a-SiO₂ with an OH site density of 4.1 sites/nm², reaction O-H* + AlCl3 → O-AlCl2* + HCl, slab cell with a surface area of 1.45 nm²
functional: HSE06-D3(BJ)//r2SCAN+rVV10
remark: not checked against measurements; one patch of a glass that a learned potential made; the slab has a lower form
reaction energy to the adsorbed products, relative to the separated reactants: -1.17 eV
reaction energy between isolated reactants and isolated products: -0.85 eV
product desorption energy: 0.31 eV

diamond cubic Si [Fd-3m], Bi on Si's site next to interstitial N, charge +2, Cs symmetry, local vibrational mode: the 2nd highest of 3
functional: r²SCAN
harmonic vibrational frequency: 848 1/cm
vibrational wavenumber in the harmonic approximation using a cell with 64 sites and a single k point: 864 1/cm
harmonic LVM frequency (defect nitrogen as ¹⁵N instead of ¹⁴N): 826 1/cm